compound & case & functional & remark & lower principal in-plane strain from the bulk's lattice (positive if tensile) [%] & higher principal in-plane strain from the bulk's lattice (positive if tensile) [%] & energy gained by relaxing the in-plane lattice [meV per cation] \\
\hline
freestanding (100)-oriented antipolar Pbca Hf₀.₅Zr₀.₅O₂ thin film with a thickness of 6 cation layers & indexed on a 10.0 × 5.2 × 5.1 Å cell, Hf and Zr in alternate planes, in-plane lattice relaxed, with areas as cut, bare & r2SCAN+rVV10 & not checked against measurements & -0.52 & 1.17 & 4.5 \\
freestanding ZrO₂ membrane with (-111) faces and 8 cation layers, derived from the monoclinic P21/c polymorph & clean slab with optimized in-plane lattice vectors, areas as cleaved & r2SCAN+rVV10 & not checked against measurements & -0.96 & -0.21 & 3.2 \\
a free-standing (101) film of 5 cation layers cut from tetragonal (P42/nmc) HfO2 & indexed on a 3.6 × 3.6 × 5.2 Å cell, in-plane lattice relaxed, with areas as cut, bare & r2SCAN+rVV10 & not checked against measurements; the film left that phase as it relaxed, and what it became depends on the search & -9.10 & -5.49 & 127.2 \\
free-standing TiO₂(001) thin film (rutile, P42/mnm, 10 cation layers) & clean slab with optimized in-plane lattice vectors, areas as cleaved & r2SCAN+rVV10 & not checked against measurements & -0.47 & -0.38 & 1.1 \\